DFT results

According to r2SCAN, F migration by the interstitial mechanism in Pd2Si [P-62m] (at the highest saddle for diffusion along [001], F next to 1 Si) has a vibrational energy ħω of F in the fixed host (lower of two modes across the path) of 44 meV and a vibrational energy ħω of F in the fixed host (higher of two modes across the path) of 67 meV.
At the PW6B95-D3(BJ)//ωB97X-D3(BJ) level, the gas-phase ligand exchange RhF6 + SiH2Cl2 → RhClF5 + SiH2ClF (remark: not checked against measurements) shows a reaction enthalpy at 298 K of -91.1 kJ/mol.
According to PBEsol ΔSCF on r2SCAN+rVV10 geometries, a surface Ti atom (bonded to 5 N, and to 2 C of the adsorbate; 0.4 Å above the adsorbate-free surface's top heavy atom) beside intact adsorbed 3-hexyne on clean TiN(100) (coverage 0.86 per nm²) (remark: its lab check passed, but had no case like this; a bond of the surface opens) has a core-level Ti 2p3/2 binding-energy shift (relative to the substrate's own line) of -0.05 eV.
According to r2SCAN ΔSCF on r2SCAN+rVV10 geometries, an F atom (bonded to Si, and to W of the surface; F-Si 1.70 Å, F-surface W 2.22 Å) of intact adsorbed SiF4 on bare W(110) (coverage 0.88 per nm²) (remark: not checked against measurements; partly dissociated, with a bond stretched by over 18%; at best metastable, as a reacted form is lower) has a core-level F 1s binding-energy shift (relative to F bonded to Si in gaseous SiF4, after adding the adsorbate-free surface's work function) of -3.86 eV, an initial-state part of the F 1s shift (relative to F bonded to Si in gaseous SiF4, after adding the adsorbate-free surface's work function) of -0.11 eV and a final-state (screening) part of the F 1s shift (relative to F bonded to Si in gaseous SiF4, after adding the adsorbate-free surface's work function) of -3.75 eV.
At the RPBE level, substitutional zinc (Zn_Mo) in molybdenum (remark: the same calculation in PBEsol missed its lab check) shows an isotropic principal value of the elastic dipole (positive if it expands the crystal) of -2.0 eV.
At the HSE06-D3//r2SCAN+rVV10 level, NH2 on the hydroxylated (0001) surface of hexagonal La2O3 carrying 10.0 OH groups per nm² (coverage 0.83 per nm², intact) (remark: not checked against measurements; one of several forms of this termination; the surface is metastable, as it has a lower form) shows an adsorption energy (negative if bound) of -0.54 eV.
According to r2SCAN, a vacancy on the silicon sublattice (V_Si) in tetragonal hafnium silicate [I41/amd, No. 141] (charge -4, atom: O with 2 Hf at 1.93 to 1.97 Å, 1.7 Å from the defect) has a Bader charge of O (ground state) of -1.18 e and a change in the Bader charge of O (from the perfect crystal) of 0.30 e.
According to r2SCAN, a silicon vacancy close to the Si(001)/Si3N4 interface (9.3 Å into the Si from interface 2, at a site bonded to 4 Si, Fermi level at the VBM of Si, against Si) (remark: one site in one model; a nearby site is lower; a lower state of another sort isn't counted; the defect moves or rebonds away from this site; not checked against measurements) has a formation energy (charge -1) of 4.43 eV.
According to LAK on r2SCAN geometries, an H atom (of a hydroxyl; nearest O at 0.973 and 2.60 Å; its O has Zn at 1.98 Å (which has 5 O), Zn at 1.99 Å (4 O)) at interstitial H (charge -1; as a hydroxyl; nearest metals Zn at 2.2 Å, Zn at 2.4 Å, Zn at 2.4 Å, Ga at 2.6 Å and In at 2.9 Å) in amorphous oxide with a metal composition of In:Ga:Zn = 1:1:4 (remark: such values missed their lab check, which had only other elements; a learned potential made the glass; it may ionize in a larger cell; metals trap two of the electrons, and in HSE06 such forms are almost never as stable as charge +1) has a quadrupole coupling C_Q of ²H of 0.276 MHz and a field-gradient asymmetry η of 0.04.
According to r2SCAN-D4//ωB97X-D3(BJ), the gas-phase dissociative ionization e⁻ + IrCp(PF3) → IrCp + PF3⁺ + 2 e⁻ (remark: not checked against measurements; a ground state's spin is unsure) has a thermochemical threshold energy at 0 K of 14.10 eV.
According to rev-vdW-DF2, CH3OH_ad → CH3O_ad + H_ad on IrSi (011) (Si-terminated, axes b < a < c) (remark: this method missed its lab check) has an activation barrier from the adsorbed reactant of 0.19 eV and an energy of the transition state relative to the gas-phase reactant of -0.78 eV.
At the LAK ΔSCF on r2SCAN geometries level, an O atom (neighbours Zn at 1.95 Å (which has 4 O), Zn at 1.97 Å (4 O), Zn at 1.99 Å (4 O), Ga at 2.10 Å (4 O); 2.45 Å from the defect) at interstitial H (charge -1; as H on metal; nearest metals Ga at 1.6 Å, Ga at 2.4 Å, Zn at 2.4 Å, Zn at 2.9 Å and In at 3.2 Å) in amorphous oxide with a metal composition of In:Ga:Zn = 5:1:6 (remark: not checked against measurements; a learned potential made the glass; usually not the lowest form at this charge; without the cell's charged background, about 0.2 eV higher per unit of positive charge) shows a core-level O 1s binding-energy shift (relative to its element's mean in the defect-free film) of 0.07 eV.
According to r2SCAN + T-matrix and Boltzmann transport, zirconium incorporated on the gallium sublattice (Zr_Ga) in gallium phosphide (charge +1, no free-carrier scattering, 1e20 defects/cm³) (remark: this method missed its lab check on dopants that give free carriers; the defect's scattering is probably a little low) has a reduction of the lattice thermal conductivity at 300 K of 63 % and an added thermal resistivity at 300 K of 16 m K/kW.
According to r2SCAN+rVV10//rev-vdW-DF2, the loss of one H atom from adsorbed HCOOH to the Ir(211) surface, leaving COOH* and H* (remark: not checked against measurements) has a reaction energy (each species adsorbed separately) of -1.17 eV.
At the PBEsol on r2SCAN+rVV10 geometries level, an m-Hf0.5Zr0.5O2 (100) slab in vacuum (P21/c, 6 cation layers) (Hf and Zr in alternate planes, with 1 HCl taken up on each face per 27 Å² cell) (remark: not checked against measurements) shows a surface energy (mean of both faces, relative to the crystal and free HCl at 0 K) of 0.62 J/m2, an energy relative to the bulk monoclinic (P21/c) phase and free HCl at 0 K of 175.8 meV per cation and an energy change from the bare film (per HCl taken up, negative if favorable) of -1.851 eV.
According to rev-vdW-DF2, the reaction CH3CH2CH3* → CH3CH2CH2* + H* on Si-terminated C49-TiSi2(021) (axes a < c < b) (remark: not checked against measurements) has a reaction energy (each species adsorbed separately) of -0.52 eV.